{"compound": "trigonal AlSiS3", "space_group": "P-31m, #162", "method": "r²SCAN+rVV10", "bulk elastic modulus [GPa]": 41}
{"compound": "tetragonal YHfPd2", "space_group": "P4/mmm, #123", "method": "r2SCAN meta-GGA", "bulk elastic modulus [GPa]": 118}
{"compound": "orthorhombic Cs2O2", "space_group": "Immm, #71", "method": "r²SCAN+rVV10", "bulk elastic modulus [GPa]": 29}
{"compound": "hexagonal CaIr3Si2", "space_group": "P6/mmm, #191", "method": "r2SCAN meta-GGA", "bulk elastic modulus [GPa]": 198}